{"formula": "gaseous TiCl(NH2)2⁻", "case": "triplet, anion of: diamidochlorotitanium", "xc": "r2SCAN-D4//ωB97X-D3(BJ)", "remark": "the singlet is spin-contaminated, so the true gap may differ much; a ground state's spin is unsure", "relative electronic energy of the singlet (triplet = 0) [eV]": 0.08}